HSE06 + spin-orbit coupling gives SiSe [Cmc2₁, orthorhombic] a number density of carriers of each sign without doping at 600 K of 3.5e+15 per cm³ and a number density of carriers of each sign without doping at 900 K of 1.7e+17 per cm³.

DFT-r2SCAN predicts that LaSeF [P6₃/mmc, hexagonal] has a mass-specific isochoric heat capacity at 298 K of 0.295 J/g·K.

DFT-PBEsol predicts that Sr₅Rh₁₄B₁₀ [Fmmm, orthorhombic] has an ωp of 2.4 eV, a root-mean-square Fermi velocity of 0.40 ×10⁶ m/s, a logarithmic moment ωln of the Eliashberg function of 28 meV, a root-mean-square phonon energy ħω_2 weighted by electron–phonon coupling of 40 meV, a λ⟨(ħω)²⟩ of 260 meV² and a phonon energy ħω where cumulative λ(ω) reaches λ/2 of 23 meV.

HSE06 + spin-orbit coupling predicts that conduction electrons in ordered Rb₀.₅Li₀.₅Br [Cmcm, orthorhombic] has a thermopower S with 1e+18 carriers/cm³ at 600 K of -457 uV/K, a thermopower S with 1e+19 carriers/cm³ at 600 K of -263 uV/K and a thermopower S with 1e+20 carriers/cm³ at 600 K of -100 uV/K.

DFT-r2SCAN predicts that Y₂Si(PO₄)₂(P₂O₇) [P2₁2₁2, orthorhombic] has a nearest-neighbour P–O distance of 1.49 angstrom, a nearest-neighbour Si–O distance of 1.62 angstrom and a nearest-neighbour Y–O distance of 2.21 angstrom.

r2SCAN + spin-orbit coupling predicts that electrons in Y2MgSe4 [Fd-3m] has a thermopower S with 1e+18 carriers/cm³ at 600 K of -466 uV/K, a thermopower S with 1e+19 carriers/cm³ at 600 K of -272 uV/K and a thermopower S with 1e+20 carriers/cm³ at 600 K of -109 uV/K.

DFT-r2SCAN predicts that Cu₂SiS₃ [Cmc2₁, orthorhombic] (remark: signs depend on the cell's orientation) has an ionic contribution to the Pockels coefficient r51 of 0.71 pm/V, an ionic contribution to the Pockels coefficient r33 of -0.88 pm/V, an ionic contribution to the Pockels coefficient r13 of 0.08 pm/V, an ionic contribution to the Pockels coefficient r42 of 0.63 pm/V and an ionic contribution to the Pockels coefficient r23 of 0.00 pm/V.

HSE06 + spin-orbit coupling gives conduction electrons in SrZn₂WN₄ [I4̄2m, tetragonal] a maximum S²σ/τ at 300 K for abs(S) ≥ 100 μV/K of 6.3 ×10¹⁰ W/(m K² s).

DFT-r2SCAN gives ordered Mg₀.₇₅Cd₀.₂₅O [Pmmm, orthorhombic] (at 300 K) a lattice contribution to the thermal conductivity of 8.4 W/(m·K), a lattice thermal conductivity κ_pure of isotopically pure material of 8.5 W/(m·K), a lattice thermal conductivity κL for 100 nm grains of 5.5 W/(m·K), a lattice thermal diffusivity αL of 2.6 mm²/s, a constant-volume heat capacity of 3.17 MJ/(m³ K) and a specific-heat-weighted anharmonic phonon linewidth in percent of frequency of 2.7.

r2SCAN+rVV10 and r2SCAN predicts that Ag₂(NH₃)₄SO₄ [P4̄2₁c, tetragonal] has a Froehlich coupling parameter of the electron polaron of 3.73, a polaronic binding energy of a conduction electron of 127 meV, an electron polaron effective mass of 2.0 m_0, a dimensionless Fröhlich hole–phonon coupling constant of 6.32 and an average ħω_LO of 32 meV.

DFT-HSE06 gives the inner-shell 2p3/2 electrons of Ti atoms in TiSn₃O₈ [Immm, orthorhombic] an electron binding energy with the valence band edge Ev taken as zero of 455.98 eV.

DFT-r2SCAN predicts that IrMoO₆ [P2₁/c, monoclinic] has a nearest-neighbour Ir–O distance of 1.88 angstrom and a nearest-neighbour Mo–O distance of 1.89 angstrom.

DFT-r2SCAN gives chopinite Mg3(PO4)2 [P21/c] a largest phonon frequency in the Brillouin zone of 1187 1/cm, a zone-center wavenumber νLO of the highest longitudinal mode of 1187 1/cm, an average phonon frequency ⟨ω⟩ of 499 1/cm, a Debye temperature ΘD based on the mean phonon frequency ⟨ω⟩ of 958 K, a largest phonon DOS gap of 226 1/cm and a ZPVE of 92.9 meV atom⁻¹.

DFT-r2SCAN gives Li₂EuGeS₄ [I4̄2m, tetragonal] (at 600 K) an upper cut-off frequency enclosing 50% of the integrated spectral thermal conductivity κ(ω) of 51 1/cm and an upper cut-off frequency enclosing 90% of the integrated spectral thermal conductivity κ(ω) of 192 1/cm.

DFT-r2SCAN gives B₃AsO₆ [C2, monoclinic] a largest electro-optic tensor element rij of 11.9 pm/V, a max. electro-optic FOM (n³r) of 65.1 pm/V and a maximum n³r/ε with ε along the applied field of 3.87 pm/V.

DFT-r2SCAN predicts that Gd₃AlCrS₇ [P1, triclinic] has a largest phonon frequency in the Brillouin zone of 491 1/cm, a zone-center wavenumber νLO of the highest longitudinal mode of 489 1/cm, an average phonon frequency ⟨ω⟩ of 207 1/cm, a Debye temperature ΘD based on the mean phonon frequency ⟨ω⟩ of 397 K, a largest phonon DOS gap of 65 1/cm and a ZPVE of 38.5 meV atom⁻¹.